Pd3Au3Al2 in R-3m, #166 | MACE-MPA-0 (machine-learned potential) | formation energy -0.45 eV per atom
In4Al2P3Sb3 in P3m1 | LAK (remark: doubtful: it includes the strain energy of another functional's geometry) | formation energy -0.34 eV per atom
Sc2ZrGeO7 in Cmc21 | GGA-PBE | formation energy -2.80 eV per atom
Cu3SSe2 in Cmcm, #63 | GGA-PBE | formation energy -0.18 eV per atom